Calculations on MgAu6Zn8 (R-3) with DFT (r2SCAN) yield a real dielectric function ε_1(633 nm) of -5.9 and an ε″(633 nm) of 15.
Calculations on BiSn4Te5 (I4/m) with r2SCAN+rVV10 yield a real dielectric function ε_1(633 nm) of -29 and an ε″(633 nm) of 37.
With DFT (r2SCAN), we obtain for La2RhIrP2O2 (P-4m2) a real dielectric function ε_1(633 nm) of 9.1 and an ε″(633 nm) of 4.6.
Calculations on LaMg4 (I4/m) with DFT (r2SCAN) yield a real dielectric function ε_1(633 nm) of -14 and an ε″(633 nm) of 25.
With DFT (r2SCAN), we obtain for La2MgPt2Al3 (Cm) a real dielectric function ε_1(633 nm) of -3.2 and an ε″(633 nm) of 21.
Calculations on Sr3Al2Si2 (Immm) with DFT (r2SCAN) yield a real dielectric function ε_1(633 nm) of 11 and an ε″(633 nm) of 12.
Calculations on Y5SiBi4 (I4/m) with r2SCAN+rVV10 yield a real dielectric function ε_1(633 nm) of 5.0 and an ε″(633 nm) of 8.9.
Calculations on BaLaPd2Sb2 (P-3m1) with r2SCAN+rVV10 yield a real dielectric function ε_1(633 nm) of 0.27 and an ε″(633 nm) of 12.
Calculations on Ni2Pt3Ag (P4/mmm) with DFT (r2SCAN) yield a real dielectric function ε_1(633 nm) of -13 and an ε″(633 nm) of 22.
With DFT (r2SCAN), we obtain for SrPtF5 (C2/c) a real dielectric function ε_1(633 nm) of 0.73 and an ε″(633 nm) of 0.15.
Calculations on Rh3Ir3Pt (R-3) with DFT (r2SCAN) yield a real dielectric function ε_1(633 nm) of -33 and an ε″(633 nm) of 35.
With DFT (r2SCAN), we obtain for LaCo2Zn (R-3m) a real dielectric function ε_1(633 nm) of -5.0 and an ε″(633 nm) of 18.
With DFT (r2SCAN), we obtain for MoPd14Cu (P4/mmm) a real dielectric function ε_1(633 nm) of -19 and an ε″(633 nm) of 23.
Calculations on Y2Ga2Te (R-3m) with DFT (r2SCAN) yield a real dielectric function ε_1(633 nm) of 11 and an ε″(633 nm) of 17.
Calculations on Mg3Rh4Ga (R-3m) with DFT (r2SCAN) yield a real dielectric function ε_1(633 nm) of -3.6 and an ε″(633 nm) of 13.
With DFT (r2SCAN), we obtain for MnRuRhSb (F-43m) a real dielectric function ε_1(633 nm) of 7.2 and an ε″(633 nm) of 17.
Calculations on CaLaAg2 (Fm-3m) with DFT (r2SCAN) yield a real dielectric function ε_1(633 nm) of -0.11 and an ε″(633 nm) of 7.2.
With DFT (r2SCAN), we obtain for Zr2Ir2Sn (P4/mbm) a real dielectric function ε_1(633 nm) of 5.0 and an ε″(633 nm) of 20.
With DFT (r2SCAN), we obtain for YMgPt4Al2 (R-3m) a real dielectric function ε_1(633 nm) of -13 and an ε″(633 nm) of 19.
Calculations on YAgGa3 (I-4m2) with DFT (r2SCAN) yield a real dielectric function ε_1(633 nm) of 0.42 and an ε″(633 nm) of 21.
With DFT (r2SCAN), we obtain for HfTa2AlC2 (P63/mmc) a real dielectric function ε_1(633 nm) of 3.3 and an ε″(633 nm) of 23.
With DFT (r2SCAN), we obtain for V2WCr3 (Cmmm) a real dielectric function ε_1(633 nm) of 18 and an ε″(633 nm) of 31.
Calculations on MgPt5P (P4/mmm) with DFT (r2SCAN) yield a real dielectric function ε_1(633 nm) of 2.0 and an ε″(633 nm) of 33.
Calculations on Ca3Ni6Zn2 (Im-3m) with DFT (r2SCAN) yield a real dielectric function ε_1(633 nm) of -2.1 and an ε″(633 nm) of 21.
With DFT (r2SCAN), we obtain for Sc2ZrNi3Al3 (Amm2) a real dielectric function ε_1(633 nm) of 4.4 and an ε″(633 nm) of 27.
With DFT (r2SCAN), we obtain for V5C2 (C2/c) a real dielectric function ε_1(633 nm) of 2.0 and an ε″(633 nm) of 27.
With DFT (r2SCAN), we obtain for Ru3Ga2Ge (Cmmm) a real dielectric function ε_1(633 nm) of 5.6 and an ε″(633 nm) of 6.8.
With DFT (r2SCAN), we obtain for Pd14InGa (P4/mmm) a real dielectric function ε_1(633 nm) of -13 and an ε″(633 nm) of 19.
With DFT (r2SCAN), we obtain for Rh5PdIn6 (Cmmm) a real dielectric function ε_1(633 nm) of -0.94 and an ε″(633 nm) of 14.
With DFT (r2SCAN), we obtain for Y2RuCu (Fm-3m) a real dielectric function ε_1(633 nm) of -3.6 and an ε″(633 nm) of 16.
Calculations on LiPaPt6 (P4/mmm) with DFT (r2SCAN) yield a real dielectric function ε_1(633 nm) of 8.7 and an ε″(633 nm) of 23.
With DFT (r2SCAN), we obtain for Mg3Rh4Sn4 (Immm) a real dielectric function ε_1(633 nm) of -0.79 and an ε″(633 nm) of 17.